Calculated properties

NiPtAl14 [Cmmm, orthorhombic] was studied in PBE+rVV10L (remark: doubtful: it includes the strain energy of another functional's geometry), where its alloy formation enthalpy from the C2/m parent compounds NiAl7 and PtAl7 equals 1.464 meV per atom.